r²SCAN gives monoclinic La<sub>3</sub>Cd<sub>2</sub>As<sub>6</sub> (C2/m) a formation energy from the elements of -1.1 eV per atom.

r²SCAN predicts that hexagonal RhAuZn (P6<sub>3</sub>/mmc) has a formation energy from the elements of -0.2 eV per atom.

r²SCAN predicts that Sc4Pd2Ga (R-3m) has a formation energy from the elements of -0.7 eV per atom.

r²SCAN predicts that CaSnGe (Cmcm) has a formation energy from the elements of -0.5 eV per atom.

r²SCAN gives orthorhombic LaPt<sub>2</sub>CuGa<sub>2</sub> (Cmmm) a formation energy from the elements of -0.8 eV per atom.

r2SCAN+U gives monoclinic Ca<sub>3</sub>Ni<sub>3</sub>(AsO<sub>4</sub>)<sub>4</sub> (P2<sub>1</sub>/c) a formation energy from the elements of -2.0 eV per atom.

r²SCAN gives Hf2TiAu (P4/mmm) a formation energy from the elements of -0.3 eV per atom.

r²SCAN predicts that cubic Mg<sub>3</sub>GaN (Pm-3m) has a formation energy from the elements of -0.5 eV per atom.

r²SCAN predicts that orthorhombic YCo<sub>2</sub>Ga (Pmma) has a formation energy from the elements of -0.3 eV per atom.

r2SCAN+rVV10 gives triclinic C<sub>14</sub>H<sub>14</sub>Cl<sub>2</sub>CuN<sub>2</sub>O<sub>2</sub> (P-1) a formation energy from the elements of -0.2 eV per atom.

r²SCAN gives YZrSi2 (Pmc21) a formation energy from the elements of -0.9 eV per atom.

r²SCAN gives Sr3Ca3Ga4 (Amm2) a formation energy from the elements of -0.4 eV per atom.

r²SCAN predicts that orthorhombic Ba<sub>3</sub>Ag<sub>4</sub>Ge<sub>4</sub> (Immm) has a formation energy from the elements of -0.4 eV per atom.

r2SCAN+rVV10 predicts that BaMgGeSe4 (P21/m) has a formation energy from the elements of -1.2 eV per atom.

r2SCAN+rVV10 gives tetragonal Rb<sub>4</sub>ZrS<sub>4</sub> (P4<sub>2</sub>/nmc) a formation energy from the elements of -1.6 eV per atom.

r2SCAN+rVV10 predicts that orthorhombic CsTmZnSe<sub>3</sub> (Cmcm) has a formation energy from the elements of -1.7 eV per atom.